DFT results

At the hybrid DFT (HSE06) level, Sn substituting for In in InAl4BAs6 in P3m1 (1 in 4) shows a computed gap between filled and empty levels of 0.000 eV. According to r2SCANh, the neutral fluorine self-interstitial in MoScO$_{4}$F in C2/m, no. 12 (28-atom cell) (remark: doubtful) has a computed gap between filled and empty levels of 0.205 eV.